First-principles data

We ran r²SCAN+rVV10 on a CoSi<sub>2</sub>(110) [Fm-3m]/Cu<sub>3</sub>Ge(100) [Pmmn] stack, fit 3 and found that its separation work is 2.67 J/m2, its shortest interfacial contact distance is 2.35 Å and its CPD is 0.182 eV. When ordered Ir<sub>2</sub>ZnGa<sub>0.5</sub>Al<sub>0.5</sub> [P4/mmm, no. 123] is calculated with PBEsol, the net spin moment is 0.00 μB/atom. When Fm-3m TiN(100) on P42/mnm MgSb2O6(001) is calculated with r²SCAN+rVV10, the shortest interfacial contact distance is 1.71 Å and the interfacial dipole energy is -2.18 eV. When P4/nmm HfSiS(001) on Fm-3m CaS(100) is calculated with r²SCAN+rVV10 (remark: this method failed a lab check: work of separation), the separation work is 0.339 J/m2. We ran r²SCAN+rVV10 on a LaRu<sub>2</sub>(100) [Fd-3m]/LiCl(100) [Fm-3m] stack (remark: this method failed a lab check: work of separation) and found that its separation work is 0.530 J/m2. We ran r²SCAN+rVV10 on a NaI(100) [Fm-3m]/RuTe<sub>2</sub>(100) [Pa-3] stack and found that its separation work is 0.418 J/m2, its shortest interfacial contact distance is 3.04 Å and its interfacial dipole energy is -0.917 eV. We ran r²SCAN+rVV10 on a Na<sub>3</sub>P(0001) [P6<sub>3</sub>/mmc]/InP(111)B [F-43m] stack and found that its separation work is 1.16 J/m2, its shortest interfacial contact distance is 2.46 Å and its interfacial dipole energy is -1.64 eV. When Sb on Cd2SeTe(001) is calculated with r2SCAN, the interfacial energy is 0.661 J/m2. We ran r²SCAN+rVV10 with HSE06 band edges on a film of LiCl(100) [Fm-3m] on Rb<sub>2</sub>TeCl<sub>6</sub>(111) [Fm-3m], fit 2 and found that its valence band offset of LiCl with respect to Rb<sub>2</sub>TeCl<sub>6</sub> is -1.04 eV and its conduction band offset of LiCl with respect to Rb<sub>2</sub>TeCl<sub>6</sub> is 3.77 eV. We ran r²SCAN+rVV10 on an AlGaN<sub>2</sub>(010) [Pmc2<sub>1</sub>] [wurtzite (10-10)]/TeO<sub>3</sub>(10-11) [R-3c] stack and found that its separation work is 2.32 J/m2, its shortest interfacial contact distance is 1.47 Å and its interfacial dipole energy is -2.08 eV. When a W(110) [Im-3m]/NdPt<sub>2</sub>(110) [Fd-3m] stack is calculated with r²SCAN+rVV10, the separation work is 4.16 J/m2, the shortest interfacial contact distance is 2.49 Å and the CPD is 1.35 eV. We ran r²SCAN+rVV10 with HSE06 band edges on a film of BaTe(100) [Fm-3m] on Rb<sub>2</sub>Te(111) [Fm-3m] and found that its valence band offset of BaTe with respect to Rb<sub>2</sub>Te is 0.140 eV and its conduction band offset of BaTe with respect to Rb<sub>2</sub>Te is -0.337 eV.